DFT results

## Ti(CH3)Cl3 adsorbed on Si/Ti-terminated C54-TiSi2(131) (axes a < b < c)
r2SCAN+rVV10//rev-vdW-DF2 results
remark: the same calculation in rev-vdW-DF2 missed its lab check; some starts fell apart, so it may be short-lived
adsorption energy (negative values indicate binding): -3.23 eV
formation energy ΔE_f with respect to solid titanium and gaseous CH4, HCl and H2: -6.39 eV

## Al(CH3)3Br adsorbate on Al3Ta(110), Al-terminated
optB88-vdW//rev-vdW-DF2 results
remark: the same calculation in rev-vdW-DF2 missed its lab check
formation energy ΔE_f with respect to solid aluminum and gaseous HBr, CH4 and H2: -0.80 eV

## solid Mo(C11H19N2)O2Cl (C11H19N2 has SMILES CC(C)(C)c1cc(C(C)(C)C)[n-]n1), molecular crystal, space group Cc, 4 formula units per primitive cell
rev-vdW-DF2 results
nearest Mo–O distance between neighboring molecules: 2.63 Å

## gas-phase reaction e + GaH(OH)2 → Ga(OH)2 + H⁺ + 2e
B2GP-PLYP-D3(BJ)//ωB97X-D3(BJ) results
remark: not checked against measurements
thermochemical reaction threshold ΔE(0 K): 16.89 eV

## amorphous InGaO_x (In/Ga = 1/1), Ga atom (bonded to 5 O; 2.57 Å from the defect) at an O vacancy (charge +2; the missing O was bonded to 1 In and 2 Ga; nearest metals Ga at 2.3 Å, Ga at 2.3 Å, Ga at 2.6 Å, Ga at 2.8 Å and In at 3.1 Å)
r²SCAN results
remark: such values missed their lab check; a learned potential made the glass
NQCC C_Q for Ga-71: -23.5 MHz
quadrupole asymmetry parameter η: 0.81

## a parallel bilayer of MoSe2 on WSe2 midway between AbA BcB and AbA CaC stacking, sites lettered from the bottom, anions in capitals, strained to a common lattice
HSE06-D3(BJ) on r2SCAN+rVV10 geometries results
remark: not checked against measurements
electrostatic potential difference (vacuum above minus vacuum below): -24.0 mV

## CoSi (P213), randomly placed Co vacancies, 12.0 per 100 lattice sites, or 24% of the Co sites
GGA-PBEsol results
minimum Co–Co nearest-neighbor distance: 2.59 Å
d_min(Co–Si): 2.20 Å
minimum Si–Si nearest-neighbor distance: 2.39 Å

## silicon (100)-(2×1) with a single fluorine on each dimer atom, etch step F2(g) → F (on a further Si) + F (on its neighbour Si and the site's own Si), with the surface's Si-Si (the named bond) parted (the first reaction of F2 near the Si-Si back bond of (*Si)2(*SiF)SiF), 1.18 nm² supercell
r2SCAN+rVV10 results
remark: this method missed its lab check on barriers; another bond may react more easily; no saddle was found
reaction barrier with respect to the path's starting point: 0.00 eV

## Ta(CH3O)* ⟶ Ta* + CH3O* dissociation on the Si-terminated (10-12) facet of TaSi2
rev-vdW-DF2 results
remark: this method missed its lab check; the saddle has no imaginary mode on a rigid slab; the barrier may be too low, as DFT didn't follow the whole path
reaction barrier measured from the adsorbed reactant: 1.83 eV

## a parallel bilayer of H-MoTe2 midway between AbA BcB and AbA CaC stacking, at -4% biaxial strain, sites lettered from the bottom, anions in capitals
optB86b-vdW results
remark: not checked against measurements; sensitive to the choice of valence shells
relative energy with respect to AbA BcB stacking: 17.58 meV per unit cell
interlayer spacing d (between the facing atomic planes): 3.671 Å

## fluorine-on-oxygen substitutional defect in amorphous indium-gallium-zinc oxide (In:Ga:Zn molar ratio of 2:1:3), in place of an O atom that was bonded to Zn at 1.88 and 1.92 Å and In at 2.04 Å, Fermi level at the bottom of the conduction band, with 1/2 F2 and 1/2 O2 as references
r²SCAN results
remark: a learned potential made the glass; not checked against measurements; one site in one model
formation energy in charge state +1: -1.25 eV

## B substituting for one Al atom in the top layer of Al/Rh-terminated RhAl(110)
RPBE on rescaled rev-vdW-DF2 geometries results
remark: the same calculation in rev-vdW-DF2 missed its lab check on pure metals
formation energy of substitutional B at the Al site relative to BH3(g) − 3/2 H2(g) and Al(s): 1.68 eV
energy of segregation from the corresponding site 4.3 Å deep to this site (negative if favorable): -0.29 eV